DFT results

Formula, Symmetry, Case, Functional, Remark, E_surf [J/m²]
Zr2Ga3, Fdd2, (100) face, r2SCAN, -, 1.64
Ta2N2Se, P-3m1, (0001) face, r²SCAN+rVV10, -, 0.64
NiFe2As2Te4, P21/c, "(010) face, spin-paired calculation", r²SCAN+rVV10, -, 0.83
nisbite (NiSb2), -, "(010) face, spin-paired calculation", r²SCAN+rVV10, -, 1.07
YF3, P63/m, (21-30) face, r2SCAN, -, 0.57
AgAlSe2, P3m1, (11-21) surface, r²SCAN+rVV10, -, 0.51
Ag2BiTaO6, R-3, (0001) surface, r²SCAN+rVV10, may be polar, 1.01
Ca5Au4, P21/c, (100) surface, PBE, -, 0.54